Simulation summary

YPd2Si2 [I4/mmm], r2SCAN structure by PBEsol + Boltzmann transport with a constant mean free path (remark: the same calculation in r2SCAN missed its lab check) → apparent Hall density at T = 295 K based on the magnitude of the average R_H 10.5 ×10²² cm⁻³, Hall mobility at 295 K normalized to a 1 nm mean free path 0.532 cm²/Vs